Computed values

[LDA (VWN)] Fe2Pd3Ni3 [Pm]: magnetic moment per atom = 1.0 μ_B/atom
[r2SCAN] KZnCoH6 [P312], pressurized to 5 GPa: calculated lowest direct bandgap = 2.135 eV
[PBEsol] Pu2Pt2Ga [P4/mbm] (remark: not the ground state): lowest Γ-point phonon frequency excluding acoustic modes (imaginary reported as negative) = 37.64 cm^-1
[PET-OMAD-S (machine-learned potential)] Ca5Cd4Al [P4/mmm]: bulk modulus = 37 GPa
[PBEsol] Fe2Al [P-3m1]: magnetic moment per atom = 1.4 μ_B/atom
[PBEsol+DMFT] La2MnO4 [I4/mmm]: maximum dynamically screened moment of a d shell in the paramagnetic state = 4.586 Bohr magnetons, highest instantaneous on-site magnetic moment of the d electrons = 4.634 Bohr magnetons
[r2SCAN+rVV10] ZrSn2S6 [P-3m1]: calculated band gap Eg = 1.3 eV
[AM05] MgHg2Zn2Te5 [Imm2]: hole eff. mass (directional harmonic avg.) = 0.167 m_e
[rev-vdW-DF2] HfSnO4 [P-3m1]: average volume per atom = 14 Å^3/atom
[GFN1-xTB (tight binding)] In2Al5As4P3 [R3m], pressurized to 2 GPa: average volume per atom = 22 Å^3/atom
[r2SCAN] B5AlN4Sb2 [R3]: formation enthalpy = -0.1 eV per atom
[PBEsol] TiV2CrC4 [R3m], -0.75% biaxial strain in the (0001) plane: electronic density of states near the Fermi level (within about 0.2 eV) = 0.468 states/eV per atom, energy relative to the unstrained structure = 1.974 meV per atom, average of the two in-plane principal stresses (tension taken as positive) = -4.917 GPa
[r2SCAN] KInS2 [Pna21], +2% biaxial strain in the (100) plane: energy relative to the unstrained structure = 4.471 meV per atom, average of the two in-plane principal stresses (tension taken as positive) = 1.267 GPa
[PBEsol] MoIrSi [Pnma]: bulk modulus = 283 GPa
[PBEsol] Fe3In [Pm-3n], same cell size and shape as Fe3Cd: magnetic moment per atom = 1.7 μ_B/atom
[AM05] TiNb5Al2 [P-4m2]: average volume per atom = 17 Å^3/atom
[PBEsol] HfTiAsSb [P63mc]: C33 = 162.9 GPa, C44 = 102.9 GPa, Poisson's ratio (Voigt–Reuss–Hill average) = 0.294, polycrystalline longitudinal sound velocity = 4.528 km/s, shear sound speed (polycrystalline) = 2.444 km/s, Debye temperature from elastic wave velocities = 297.4 K
[r2SCAN] NaLi3Ta4O12 [Im-3] (remark: doubtful): hole eff. mass (directional harmonic avg.) = 2.235 m_e
[PBEsol] Mg3Cu4Ga [I4/mmm]: formation enthalpy = -0.1 eV per atom
[HSE06+D3] PbRuO3 [P21/m], at 6 GPa: lattice parameter a = 6.351 angstrom, cell length b = 3.126 angstrom, c-axis length = 6.459 angstrom, theoretical density = 9.574 g/cm^3, nearest-neighbor distance averaged over all atoms = 2.018 angstrom, d_min(Pb–first shell) = 2.307 angstrom
[r2SCAN+rVV10] SnGeSe2 [Pmn21]: hole eff. mass (directional harmonic avg.) = 0.276 m_e
[PET-OMat-S (machine-learned potential)] CdSnSb2 [Amm2]: frequency of the highest optical mode at Γ in the computed cell = 170.2 cm^-1, energy relative to the I-42d ordering = 33.62 meV per atom
[PBEsol] SrTlO6I [P312], -3% uniaxial strain along [1-100], other dimensions held: energy relative to the unstrained structure = 8.058 meV per atom, uniaxial stress (tension positive) = -5.324 GPa
[PBEsol] W6Ru7 [R-3m]: formation enthalpy = 0.2 eV per atom
[HSEsol] Co7Ga [I4/mmm] (remark: doubtful): average volume per atom = 11 Å^3/atom
[PBEsol+SOC] UPd5Al2 [I4/mmm]: magnetic moment per atom = 0.2 μ_B/atom
[PET-OMat-S (machine-learned potential)] FePt4Zn [P4/mmm], -4.5% biaxial strain in the (001) plane, other dimensions held: energy relative to the unstrained structure = 67.61 meV per atom, average of the two in-plane principal stresses (tension taken as positive) = -21.87 GPa
[PBEsol] Pt2Co3Ni2Al7 [P2/m], +3% shear strain between [010] and [100]: magnetic moment per atom = 0.1 μ_B/atom
[optPBE-vdW] Ru2SiGe [P3m1]: formation enthalpy = -0.3 eV per atom
[r2SCAN] Cu3Au-type Pt3Sn, under uniaxial strain of +2% in the [111] direction, other dimensions fixed: electronic density of states near the Fermi level (within about 0.2 eV) = 0.292 states/eV per atom, mean Fermi velocity ⟨vF⟩ = 3.092 10⁵ m/s, energy relative to the unstrained structure = 6.031 meV per atom, uniaxial stress (tension positive) = 5.783 GPa
[HSE06+D3] CaAt2 [P-3m1], +3% biaxial strain in (0001), no Poisson relaxation: calculated band gap Eg = 3.8 eV
[GW (G0W0@r2SCAN)] Cd3ZnSe4 [R3m]: calculated lowest direct bandgap = 1.610 eV